First-principles data

crystal & system & functional & remark & result \\
\hline
bare Rh(111) & reaction H2O → OH* + H* (dissociative adsorption), 0.99 nm² cell & r2SCAN+rVV10 & r2SCAN+rVV10's magnetism here may be an artefact & zero-point correction to the activation barrier (from the adsorbed state) -0.22 eV; zero-point correction to the transition-state energy (relative to the separated reactants) -0.15 eV; zero-point correction to the adsorption energy before reaction 0.08 eV; zero-point correction to the reaction energy (from the separated reactants to the product) -0.06 eV \\
Cu(111) with 1.1 F per nm² on its terrace & etch step *Cu + *F → CuF(g) (the Cu is an adatom, and takes F from the terrace), 0.88 nm² cell & r2SCAN+rVV10 & - & zero-point correction to the activation barrier -0.02 eV; zero-point correction to the reaction energy (to the separated products) -0.03 eV \\